First-principles data

1. BeMnSiO$_{4}$ (space group I$\bar{4}$, no. 82): r²SCAN+U formation energy from the elements -2.75 eV per atom
2. W2TeSeS2 (space group Pmn21): r²SCAN+D4 calculated difference between the minimum direct gap and the fundamental band gap of the freestanding monolayer 0.12 eV, monolayer ionization potential 5.39 eV, work function difference ΔΦ between the two faces of a free-standing layer 1.19 eV, calculated bandgap difference ΔE$_{g}$ (isolated layer minus bulk crystal) 0.72 eV, 2D magnetization M$_{2D}$ of a freestanding layer 0 μB per nm²